With r2SCAN+rVV10, we obtain for TiNbTe4 (space group P2/m) an interband imaginary permittivity ε″ at 3 eV of 9.0 and an interband imaginary permittivity ε″ at 5 eV of 7.5. With DFT (r2SCAN), we obtain for TaNb2W3 (space group P4/mmm) an interband imaginary permittivity ε″ at 3 eV of 19 and an interband imaginary permittivity ε″ at 5 eV of 24. Calculations on Mg3NiRh2Sn3 (space group P-62m) with DFT (r2SCAN) yield an interband imaginary permittivity ε″ at 0.5 eV of 83, an interband imaginary permittivity ε″ at 0.75 eV of 58, an interband imaginary permittivity ε″ at 1 eV of 43, an interband imaginary permittivity ε″ at 1.25 eV of 35, an interband imaginary permittivity ε″ at 1.5 eV of 23 and an interband imaginary permittivity ε″ at 2 eV of 12. Calculations on Mg6Zn2Ga (space group Immm) with DFT (r2SCAN) yield an interband imaginary permittivity ε″ at 0.5 eV of 135, an interband imaginary permittivity ε″ at 0.75 eV of 111, an interband imaginary permittivity ε″ at 1 eV of 68, an interband imaginary permittivity ε″ at 1.25 eV of 53, an interband imaginary permittivity ε″ at 1.5 eV of 40 and an interband imaginary permittivity ε″ at 2 eV of 19. With DFT (r2SCAN), we obtain for RuSb (space group Pnma) an interband imaginary permittivity ε″ at 0.5 eV of 24, an interband imaginary permittivity ε″ at 0.75 eV of 17, an interband imaginary permittivity ε″ at 1 eV of 15, an interband imaginary permittivity ε″ at 1.25 eV of 15, an interband imaginary permittivity ε″ at 1.5 eV of 13 and an interband imaginary permittivity ε″ at 2 eV of 19. With DFT (r2SCAN), we obtain for ScZrNiZn (space group F-43m) an interband imaginary permittivity ε″ at 3 eV of 15 and an interband imaginary permittivity ε″ at 5 eV of 7.4. Calculations on Y3MgPd4 (space group P4/mmm) with DFT (r2SCAN) yield an interband imaginary permittivity ε″ at 0.5 eV of 75, an interband imaginary permittivity ε″ at 0.75 eV of 44, an interband imaginary permittivity ε″ at 1 eV of 28, an interband imaginary permittivity ε″ at 1.25 eV of 22, an interband imaginary permittivity ε″ at 1.5 eV of 13 and an interband imaginary permittivity ε″ at 2 eV of 5.6. Calculations on ZrAl3 (space group Pmmn) with DFT (r2SCAN) yield an interband imaginary permittivity ε″ at 3 eV of 23 and an interband imaginary permittivity ε″ at 5 eV of 12.